Simulation summary

Within r2SCAN+rVV10, La4Bi2N2Se (space group C2/m) is found to have a permittivity at 633 nm (ε1) of 10 and a permittivity at 633 nm (ε2) of 3.5.

Within DFT-r2SCAN, PbAl2Ti2O8 (space group #147) is found to have an electron density of states mass of 11 m_e, an effective density of conduction states at 300 K of 9.3e+20 per cm³, a distance to the next conduction band of 0.00 eV, a hole mass of 7.4 m_e, a hole density of states mass of 8.1 m_e and an effective density of valence states at 300 K of 5.7e+20 per cm³.

Within r2SCAN+rVV10, Ra2Ca2Sb2O (space group #139) is found to have a nearest neighbours (Ca–O) of 2.47 Å, a nearest neighbours (Ra–O) of 2.99 Å and a nearest neighbours (Ca–Sb) of 3.32 Å.

Ti3Cu2Au2 (space group #139) was studied in DFT-r2SCAN, where its bulk modulus equals 157 GPa.

Within DFT-r2SCAN, MgTa5Ir6 (space group #71) is found to have a resistivity times mean free path along worst axis of 103 ×10⁻¹⁶ Ω m².

Within r2SCAN shifted to the HSE06 gap, Ag5VO4F2 (space group #38) is found to have a refractive index at 589 nm (along a) of 2.34, a refractive index at 589 nm (along b) of 2.25 and a refractive index at 589 nm (along c) of 2.38.

Within r2SCAN+rVV10, C10H18O4S2 (space group #14) is found to have a mean electron effective mass of 23.00 electron masses.

CaIrZnGe (space group #160) was studied in DFT-r2SCAN, where its mean Bader charge (Ca) equals 1.42 e, its mean Bader charge (Ir) equals -1.43 e, its mean Bader charge (Zn) equals 0.08 e and its mean Bader charge (Ge) equals -0.07 e.